With rev-vdW-DF2, we obtain for LaRhGa4Si2 in P4/mmm (remark: doubtful: it includes the strain energy of another functional's geometry) a formation energy of -0.46 eV/atom.

Calculations on ordered Mg₂In₂.₅Ga₀.₅ in P1̄ with PBEsol yield a formation energy of -0.09 eV/atom.

With PET-MAD-S 1.6 (machine-learned potential), we obtain for ScCu3Ag2 in R3m a formation energy of -0.15 eV/atom.

Calculations on Ca₂GeO₄ (calcium orthogermanate) in Fddd with LDA yield a formation energy of -2.86 eV/atom.